Nb₃O₅ (No. 9), (102) facet, Nb₃O₅ termination above Nb₃O₅, from the bulk band edges / HSE06 hybrid DFT / conduction band minimum below the vacuum level: 4.02 eV
As₂Se₃ (No. 12), (001) facet, As termination above Se, from the bulk band edges / r2SCAN+rVV10 / conduction band minimum below the vacuum level: 4.15 eV
Cu₃TeS₃Cl (No. 160), (112̄0) facet, CuTeSCl termination above Cu, from the bulk band edges / HSE06 hybrid DFT / conduction band minimum below the vacuum level: 4.25 eV
GaAlO₃ (No. 33), (010) facet, a half layer of O termination above a half layer of O, Al, Ga₂AlO₃, O, O, Ga₂AlO₃, Al and 2 O, from the bulk band edges / HSE06 hybrid DFT / conduction band minimum below the vacuum level: 3.64 eV
huangite (CaAl₆(SO₄)₄(OH)₁₂), (0001) facet, O (out of 4 O) termination above S, 3 O (out of 4 O) and 3 H, from the bulk band edges / r2SCAN+rVV10 / conduction band minimum below the vacuum level: 2.51 eV
EuAl₃(BO₃)₄ (No. 5), (001) facet, O termination above O and Al, from the bulk band edges / r2SCAN meta-GGA / conduction band minimum below the vacuum level: 6.89 eV
Zn₄B₆O₁₃ (No. 217), (110) facet, a half layer of B termination above 2 O, from the bulk band edges / HSE06 hybrid DFT / conduction band minimum below the vacuum level: 3.27 eV
AgCSO₃F₃ (No. 148), (101̄1) facet, F termination above O (out of AgO), F, C (out of CF), S, O, F (out of CF), O, Ag (out of AgO) and F, from the bulk band edges / r2SCAN+rVV10 / conduction band minimum below the vacuum level: 4.99 eV
half-Heusler HfRhSb, (100) facet, a half layer of Rh termination above HfSb, from the bulk band edges / r2SCAN meta-GGA / conduction band minimum below the vacuum level: 3.04 eV
MgCuAs (No. 129), (001) facet, Mg termination above As, from the bulk band edges / r2SCAN meta-GGA / conduction band minimum below the vacuum level: 2.95 eV
Li8PbO6 (R-3), (0001) surface, ending in 3 Li over 3 O, from the bulk band edges / HSE06 hybrid DFT / conduction band minimum below the vacuum level: 0.89 eV
ordered Hg₀.₁₂₅Cd₀.₈₇₅Te (No. 216), (110) facet, Cd₄Te₄ termination above HgCd₃Te₄, from the bulk band edges / HSE06 hybrid DFT / conduction band minimum below the vacuum level: 4.39 eV